Simulation summary

GaN (wurtzite), Ca content 16.7% and Si content 16.7% of cation sites, (0001) film at -2% biaxial strain, one quasi-random Ga32Ca8Si8N48 cell, uniform polarization reversal through the layered hexagonal structure by LDA (remark: not checked against measurements) -> ferroelectric switching barrier 535.4 meV per formula unit, energy of the switched state relative to the initial state, with the dopant sites unchanged -5.8 meV per formula unit, switched charge density along c divided by two (P<sub>s</sub>) 138.5 μC/cm2
Ni3Si [Pm-3m], Cd migration by the vacancy mechanism, on Ni's site, paired with a vacancy of Ni by optB86b-vdW on r²SCAN geometries (remark: not checked against measurements) -> E<sub>b</sub>(solute–vacancy), with E<sub>b</sub> > 0 for attraction 0.44 eV
amorphous SiO<sub>2</sub> surface with 4.1 OH groups per square nanometer, reaction O-H* + MgCp2 → O-Mg(C5H5)* + CpH (first ligand exchange), 1.45 nm² cell by HSE06-D3(BJ)//r²SCAN+rVV10 (remark: not checked against measurements; a ligand has slipped in that state; one patch of a glass that a learned potential made; the reference surface relaxed to a lower form) -> binding energy of the reactant to the surface (negative if bound) -1.16 eV
rutile SnO<sub>2</sub>, Sb<sub>Sn</sub>-V<sub>O</sub> associate, in its lowest form at each charge by HSE06 (remark: not checked against measurements) -> Ω<sub>rel</sub> for q = +1 with E<sub>F</sub> at the valence-band maximum 1.2 Å³, relaxation volume ΔV<sub>rel</sub> of the +1 charge state, Fermi energy at the conduction band edge 10.0 Å³, biaxial strain coefficient of the formation energy ((001) plane, tensile strain positive) in charge state +1, Fermi energy at the valence-band maximum -45 meV/%, strain sensitivity of the charged-state formation energy at the VBM, q = +1, uniaxial tensile stress along [100], signed per unit tensile strain -9 meV/%
bulk InF3 [R-3c], etch reaction InF3(s) + iPrOH(g) → InF2(OiPr)(g) + HF(g) by rev-vdW-DF2//r²SCAN+rVV10 (remark: only r2SCAN+rVV10 has a lab check's verdict) -> overall reaction energy, normalised to the number of atoms removed 3.05 eV
In-Ga-Zn oxide (amorphous, 1:3:2 metal atomic ratio), Ga atom (bonded to 4 O at 1.84 to 1.91 Å), defect-free, quenched sample 8 by LAK on r²SCAN geometries (remark: such values missed their lab check; a learned potential made the glass) -> C_Q(⁷¹Ga) 18.2 MHz
Ga-substituted polar orthorhombic ZrO<sub>2</sub> with Ga on 6.25% of cation sites and 1.56% of the O sites vacant to compensate it, (001) film at +3% biaxial strain, one quasi-random Zr30Ga2O63 cell, lowest unconstrained path found for polarization reversal in 32 formula units by LDA (remark: not checked against measurements; the polar phase is strongly distorted) -> ferroelectric switching barrier 44.5 meV per formula unit
reaction of Si(NH<sub>2</sub>)<sub>3</sub>–N(CH<sub>3</sub>)SiH<sub>3</sub> (model compound for SiCN) with HF and the H<sub>3</sub>O⁺ ion that cleaves the Si–N linkage in water, 3 further explicit waters, etchant at 1 mol/L, its parts already together, associative path by ωB97M-V/SMD//B3LYP-D4 (remark: this method missed its lab check) -> electronic energy of the seventh transition state relative to the separated reactants (Si-N breaks) -201.7 kJ/mol